{"formula": "Rb2SrCdAs2", "sg": "#115", "case": "neutral Cd antisite on the Sr site, 24-atom cell, from the pure elements", "xc": "DFT-PBEsol", "ΔEf [eV]": 1.45}